According to r²SCAN+rVV10, the (011) surface of CeYbSe3 (Cmcm) (ending in Se over Se, Se and Ce2Yb2) has a moment within spheres of topmost atoms (Ce) of 0.62 μB and a moment within spheres of topmost atoms (Yb) of 0.53 μB. According to r²SCAN, a (1 5 0)-oriented CeMnSi2 surface (Cmcm, orthorhombic) (Mn termination above 2 Si) has a moment within spheres of topmost atoms (Mn) of 3.83 μB and a moment within spheres of topmost atoms (Ce) of 0.96 μB. According to r²SCAN, a (0 0 1)-oriented YCoGe surface (Pnma, orthorhombic) (Y termination above Ge) has a moment within spheres of topmost atoms (Co) of 0.99 μB. According to r²SCAN, a (10-10)-oriented UPdSb surface (P63/mmc, hexagonal) (half a layer of U termination above PdSb) has a moment within spheres of topmost atoms (U) of 2.69 μB.